Q: What does r2SCAN give for Al substituting for Si (site 1 of 2) in Ca3Ni4Si4N3 in I4/mmm (12.5% Al)?
A: The average DOS within approximately ±0.4 eV of the Fermi level is 0.246 states/eV per atom.

Q: What does TPSS give for Mo3 N4 V1 in No. 187?
A: The average DOS within approximately ±0.4 eV of the Fermi level is 0.367 states/eV per atom.

Task: estimate the M06-SX result for La2Pd2PAsO2 in P4mm.
Answer: average DOS within approximately ±0.4 eV of the Fermi level 0.243 states/eV per atom

Q: What does rev-vdW-DF2 give for a neutral platinum vacancy defect in Mg1 Pt2 Sn1 Sr1 in No. 119 (25-atom cell)?
A: The average DOS within approximately ±0.4 eV of the Fermi level is 0.494 states/eV per atom.

Q: What does r2SCAN give for Rh substituting for Mo in A15 Mo3Si in Pm-3n (1 in 24)?
A: The average DOS within approximately ±0.4 eV of the Fermi level is 0.514 states/eV per atom.

Task: estimate the SOGGA result for molybdenum-site antimony in Mo1 S2 Se2 V1 in No. 187 (1 in 4).
Answer: average DOS within approximately ±0.4 eV of the Fermi level 0.563 states/eV per atom, electron spin polarization in an energy window around E_F -17.44 % and largest on-site spin moment 0.728 μB

Q: What does PBEsol give for nickel-site platinum in Cu1 Ni1 Zn1 Zr1 in No. 216 (1 in 8)?
A: The average DOS within approximately ±0.4 eV of the Fermi level is 0.671 states/eV per atom.

Q: What does LDA give for aluminum-site germanium in Al1 Rh3 in No. 139 (1 in 8)?
A: The average DOS within approximately ±0.4 eV of the Fermi level is 0.900 states/eV per atom.

Task: estimate the r2SCAN+rVV10 result for Fe substituting for Cu in CoAuCuSn3 in P-3m1 (1 in 6) (remark: doubtful).
Answer: average DOS within approximately ±0.4 eV of the Fermi level 0.487 states/eV per atom, electron spin polarization in an energy window around E_F -3.25 %, total spin magnetic moment of the cell 2.957 μB and largest on-site spin moment 2.574 μB

Q: What does HSE06 give for magnesium-site aluminum in Mg1 Pd1 Pt6 in No. 225 (1 in 4)?
A: The average DOS within approximately ±0.4 eV of the Fermi level is 0.733 states/eV per atom.

Q: What does PBEsol give for zirconium-site tantalum (site 1 of 2) in Al2 Ir2 Ni1 Zn1 Zr3 in No. 8 (1 in 9)?
A: The average DOS within approximately ±0.4 eV of the Fermi level is 0.544 states/eV per atom.

Q: What does PBEsol give for La4 Pt1 in No. 87?
A: The average DOS within approximately ±0.4 eV of the Fermi level is 1.271 states/eV per atom.

Task: estimate the HISS result for a neutral Li-on-Mo antisite in layered LiMoO2 in R-3m (28-atom cell).
Answer: average DOS within approximately ±0.4 eV of the Fermi level 0.117 states/eV per atom

Task: estimate the HSE06 result for lanthanum-site yttrium in Ir1 La1 Sr1 in No. 156 (1 in 9).
Answer: average DOS within approximately ±0.4 eV of the Fermi level 0.418 states/eV per atom

Task: estimate the r2SCAN result for Pb1 Se2 Zn1 in No. 123.
Answer: average DOS within approximately ±0.4 eV of the Fermi level 0.200 states/eV per atom and alloy formation enthalpy from the Fm3̄m parent compounds PbSe and ZnSe 182.5 meV per atom

Q: What does r2SCAN give for a neutral nickel vacancy defect in Ni2 Pt1 Ru1 Si8 in No. 2 (36-atom cell)?
A: The average DOS within approximately ±0.4 eV of the Fermi level is 0.258 states/eV per atom.

Task: estimate the r2SCAN result for carbon-site germanium (site 1 of 2) in C3 In1 Ta4 in No. 194 (5.56% Ge).
Answer: average DOS within approximately ±0.4 eV of the Fermi level 0.283 states/eV per atom

Q: What does r2SCAN+SOC give for indium-site cadmium in Ca1 In1 La1 Zn1 in No. 216 (1 in 8)?
A: The average DOS within approximately ±0.4 eV of the Fermi level is 0.533 states/eV per atom.

Task: estimate the optB88-vdW result for barium-site cesium in Ba1 Pd1 Sr3 in No. 221 (1 in 8).
Answer: average DOS within approximately ±0.4 eV of the Fermi level 0.830 states/eV per atom

Q: What does r2SCAN give for selenium-site tellurium (next to 3 Mo) in Mo3 Nb1 S4 Se4 in No. 25 (1 in 8)?
A: The average DOS within approximately ±0.4 eV of the Fermi level is 0.317 states/eV per atom.

Q: What does HISS give for N2 Ti1 Zr1 in No. 99?
A: The average DOS within approximately ±0.4 eV of the Fermi level is 0.311 states/eV per atom.

Q: What does HSE06 give for a neutral calcium vacancy defect in As2 Ca1 Pd1 in No. 11 (32-atom cell)?
A: The average DOS within approximately ±0.4 eV of the Fermi level is 0.312 states/eV per atom.

Task: estimate the vdW-DF3-opt2 result for Ag1 In1 Sr1 Zn2 in No. 5.
Answer: average DOS within approximately ±0.4 eV of the Fermi level 0.504 states/eV per atom

Task: estimate the LDA result for tellurium-site bismuth in S3 Sn2 Te1 in No. 156 (1 in 4).
Answer: average DOS within approximately ±0.4 eV of the Fermi level 0.273 states/eV per atom